crystal & system & theory & saddle-point distance R(B···O) of the bond formed in the reaction [Å] & saddle-point distance R(H···O) of the bond formed in the reaction [Å] & H–H separation in the transition state (bond formed in the reaction) [Å] & transition-state O-H bond length, shorter of the two bonds broken [Å] & transition-state O-H bond length, longer of the two bonds broken [Å] & saddle-point distance R(B···H) of the bond broken in the reaction [Å] \\
\hline
(101) surface of α-cristobalite SiO$_{2}$ with 4.9 Q³ silanols per nm² & reaction O-BH2* + H2O → O-BH(OH)* + H2 (co-reactant's ligand exchange; following O-H* + BH3 → O-BH2* + H2; the grafted B is bonded to one O of the surface), simulation cell of area 1.63 nm² & r2SCAN+rVV10 & 1.53 & 1.07 & 1.08 & 1.16 & 1.43 & 1.33 \\